Simulation summary

Within r2SCAN, Sr2Cr2OSe2F2 (I4/mmm, tetragonal) (at 12 GPa) is found to have a lowest optical phonon at the zone centre (negative if imaginary) of 104.6 cm⁻¹.
HgBe4SSe4 (R3m) was studied in HSE12s, where its lowest optical phonon at the zone centre (negative if imaginary) equals 30.28 cm⁻¹.
zinc-blende indium phosphide (F-43m, cubic) (+2% biaxial strain in the (110) plane, other dimensions held) was studied in GFN1-xTB (tight binding), where its lowest optical phonon at the zone centre (negative if imaginary) equals 308.2 cm⁻¹.
ScSb3SeTe5 (R3m, rhombohedral) was studied in r²SCAN+D3(BJ), where its lowest optical phonon at the zone centre (negative if imaginary) equals 17.65 cm⁻¹.
Ag2CuAl (P4mm) was studied in PET-MAD-S 1.6 (machine-learned potential) (remark: doubtful: it relaxed to a cell whose proportions differ from the given one's by over 8%), where its lowest optical phonon at the zone centre (negative if imaginary) equals 95.15 cm⁻¹.
Within MACE-MPA-0+D3(BJ) (machine-learned potential), AlInSi2S6 (Cm, monoclinic) (+2.4% uniaxial strain along [100], other dimensions held) is found to have a lowest optical phonon at the zone centre (negative if imaginary) of 48.56 cm⁻¹.
Li4ZnN2 (R-3m, rhombohedral) was studied in PET-OMat-S (machine-learned potential), where its lowest optical phonon at the zone centre (negative if imaginary) equals 206.9 cm⁻¹.
Within LDA, BaPtWO6 (P312, trigonal) is found to have a lowest optical phonon at the zone centre (negative if imaginary) of 81.24 cm⁻¹, a mean electronic relative permittivity of 5.234 and a long-wavelength refractive index (mean over directions) of 2.288.
Within SevenNet-0 (machine-learned potential), magnetite (iron(II,III) oxide) (Fd-3m, cubic) (-3% uniaxial strain along [001]) is found to have a lowest optical phonon at the zone centre (negative if imaginary) of -425.3 cm⁻¹.
Zn3Hg3Se5Te (P3m1, trigonal) was studied in Stillinger-Weber (force field), where its lowest optical phonon at the zone centre (negative if imaginary) equals 23.39 cm⁻¹.
Within PET-MAD-S 1.6 (machine-learned potential), V5Al (Cmmm) is found to have a lowest optical phonon at the zone centre (negative if imaginary) of 145.1 cm⁻¹.
Sn4Ge7Si (P3m1) (-1% biaxial strain in the (0001) plane) was studied in MACE-MPA-0 (machine-learned potential), where its lowest optical phonon at the zone centre (negative if imaginary) equals 29.44 cm⁻¹.
Zr2Mg (I4/mmm, tetragonal) was studied in r2SCAN, where its lowest optical phonon at the zone centre (negative if imaginary) equals 133.9 cm⁻¹, its resistivity from phonons at 300 K (in the basal plane) equals 30.98 μΩ cm, its resistivity from phonons at 300 K (along c) equals 49.54 μΩ cm, its electron-phonon coupling constant λ equals 0.432 and its electrons' mean free path at 300 K equals 6.669 nm.
ScRhNiLi (F-43m, cubic) was studied in PBEsol, where its lowest optical phonon at the zone centre (negative if imaginary) equals 151.2 cm⁻¹.
CuPN2 (I-42d) (-2.4% biaxial strain in the (110) plane) was studied in r2SCAN, where its lowest optical phonon at the zone centre (negative if imaginary) equals 106.9 cm⁻¹, its mean electronic relative permittivity equals 6.051 and its long-wavelength refractive index (mean over directions) equals 2.460.
Al4N3P (I-42m, tetragonal) was studied in MACE-MPA-0 (machine-learned potential), where its lowest optical phonon at the zone centre (negative if imaginary) equals 213.3 cm⁻¹.